1H-WS2 monolayer, free-standing, with one top-side S point vacancy and one Cd atom, binding site reached from above, in-plane periodic sheet, 80 atoms per cell excluding the adatom; r²SCAN+rVV10; highest occupied level relative to vacuum on the atom side: -5.06 eV; lowest unoccupied level relative to vacuum on the atom side: -4.56 eV
isolated Pt adatom on free-standing 1H-phase monolayer MoS2 with one S vacancy in the top surface, strained biaxially by +6% (tensile), binding site reached from above, in-plane periodic sheet, 80 atoms per cell excluding the adatom; r²SCAN+rVV10; highest occupied level relative to vacuum on the atom side: -5.69 eV; lowest unoccupied level relative to vacuum on the atom side: -5.21 eV
one Sr atom on suspended single-layer 1H-MoS2 with a pair of neighbouring V_S in the upper face, binding site reached from above, in-plane periodic sheet, 79 atoms per cell excluding the adatom; r²SCAN+rVV10; highest occupied level relative to vacuum on the atom side: -4.62 eV; lowest unoccupied level relative to vacuum on the atom side: -4.09 eV
one Cu atom on a free-standing pristine WS2 monolayer with the trigonal prismatic 1H structure, adsorbed state, 81-atom supercell of the sheet; HSE06+rVV10 on r²SCAN+rVV10 geometries; highest occupied level relative to vacuum on the atom side: -4.20 eV; lowest unoccupied level relative to vacuum on the atom side: -3.78 eV
Sn adatom on free-standing O-doped 1H-MoTe2 monolayer (one upper-face Te replaced by O), binding site reached from above, in-plane periodic sheet, 63 atoms per cell excluding the adatom; HSE06+rVV10 on r²SCAN+rVV10 geometries; highest occupied level relative to vacuum on the atom side: -4.27 eV; lowest unoccupied level relative to vacuum on the atom side: -3.74 eV
one Ti atom on free-standing single-layer 1H-MoS2 with 3 vacant S columns around one ring, adsorbed state, 75-atom supercell of the sheet; r²SCAN+rVV10; highest occupied level relative to vacuum on the atom side: -5.53 eV; lowest unoccupied level relative to vacuum on the atom side: -5.05 eV
single Pd adatom on a free-standing pristine InSe monolayer, adsorbed state, 64-atom supercell of the sheet; HSE06+rVV10 on r²SCAN+rVV10 geometries; highest occupied level relative to vacuum on the atom side: -6.42 eV; lowest unoccupied level relative to vacuum on the atom side: -4.19 eV
one Al atom on a free-standing pristine PtSe2 monolayer with the octahedral 1T structure, adsorbed state, 48-atom supercell of the sheet; HSE06+rVV10 on r²SCAN+rVV10 geometries (remark: the spin state depends on the k-mesh); highest occupied level relative to vacuum on the atom side: -4.73 eV; lowest unoccupied level relative to vacuum on the atom side: -4.32 eV
1H-MoS2 monolayer, free-standing, with one top-side S point vacancy and one Sn atom, binding site reached from above, in-plane periodic sheet, 80 atoms per cell excluding the adatom; HSE06+rVV10 on r²SCAN+rVV10 geometries; highest occupied level relative to vacuum on the atom side: -5.99 eV; lowest unoccupied level relative to vacuum on the atom side: -4.84 eV
one Sb atom on free-standing monolayer 1H-WSe2 with two Se vacancies, one in each face and as close as they can be, where it lands, in a periodic sheet of 79 atoms; r²SCAN+rVV10; highest occupied level relative to vacuum on the atom side: -5.21 eV; lowest unoccupied level relative to vacuum on the atom side: -4.92 eV
Cs adatom on free-standing 1H-MoS2 monolayer with a MoS_3 vacancy cut from the upper face, one Mo removed with three of its S neighbours, binding site reached from above, in-plane periodic sheet, 77 atoms per cell excluding the adatom; r²SCAN+rVV10; highest occupied level relative to vacuum on the atom side: -4.57 eV; lowest unoccupied level relative to vacuum on the atom side: -4.14 eV
1H-WS2 monolayer, free-standing, with one top-side S point vacancy and one Nb atom, binding site reached from above, in-plane periodic sheet, 80 atoms per cell excluding the adatom; HSE06+rVV10 on r²SCAN+rVV10 geometries; highest occupied level relative to vacuum on the atom side: -5.23 eV; lowest unoccupied level relative to vacuum on the atom side: -3.59 eV
one Sb atom on free-standing monolayer 1H-MoS2 with a 21.8° tilt boundary of pentagons and heptagons, with S-S bonds, where it lands, in a periodic sheet of 120 atoms; r²SCAN+rVV10 (remark: the cell has a second, opposite boundary); highest occupied level relative to vacuum on the atom side: -5.27 eV; lowest unoccupied level relative to vacuum on the atom side: -5.20 eV
Zn (single atom) / free-standing 1L h-BN with divacancy, adsorbed state, 70-atom supercell of the sheet; HSE06+rVV10 on r²SCAN+rVV10 geometries; highest occupied level relative to vacuum on the atom side: -6.40 eV; lowest unoccupied level relative to vacuum on the atom side: -2.26 eV
one tantalum atom on a free-standing, defect-free hexagonal BN monolayer, adsorbed state, 72-atom supercell of the sheet; r²SCAN+rVV10; highest occupied level relative to vacuum on the atom side: -3.35 eV; lowest unoccupied level relative to vacuum on the atom side: -2.10 eV
one Zn atom on free-standing pristine monolayer 1H-WSe2, where it lands, in a periodic sheet of 81 atoms; HSE06+rVV10 on r²SCAN+rVV10 geometries; highest occupied level relative to vacuum on the atom side: -5.58 eV; lowest unoccupied level relative to vacuum on the atom side: -3.51 eV
single Ru adatom on a free-standing pristine GaS monolayer, adsorbed state, 64-atom supercell of the sheet; HSE06+rVV10 on r²SCAN+rVV10 geometries; highest occupied level relative to vacuum on the atom side: -4.83 eV; lowest unoccupied level relative to vacuum on the atom side: -3.47 eV
single Re atom on free-standing ML 1T-HfS2 with a top-bottom S vacancy pair at the shortest possible separation, adsorbed state, 46-atom supercell of the sheet; HSE06+rVV10 on r²SCAN+rVV10 geometries (remark: the spin state depends on the k-mesh); highest occupied level relative to vacuum on the atom side: -5.18 eV; lowest unoccupied level relative to vacuum on the atom side: -4.80 eV
one silver atom on a suspended hexagonal BN single layer with one nitrogen monovacancy, binding site reached from above, in-plane periodic sheet, 71 atoms per cell excluding the adatom; HSE06+rVV10 on r²SCAN+rVV10 geometries; highest occupied level relative to vacuum on the atom side: -4.76 eV; lowest unoccupied level relative to vacuum on the atom side: -2.05 eV
one Pd atom on free-standing pristine monolayer 1H-MoS2, at 4% biaxial tension, adsorbed state, 81-atom supercell of the sheet; r²SCAN+rVV10; highest occupied level relative to vacuum on the atom side: -5.65 eV; lowest unoccupied level relative to vacuum on the atom side: -4.84 eV
single Ir atom on free-standing ML 1T-ZrS2 with a top-bottom S vacancy pair at the shortest possible separation, adsorbed state, 46-atom supercell of the sheet; r²SCAN+rVV10 (remark: the spin state depends on the k-mesh); highest occupied level relative to vacuum on the atom side: -5.19 eV; lowest unoccupied level relative to vacuum on the atom side: -5.02 eV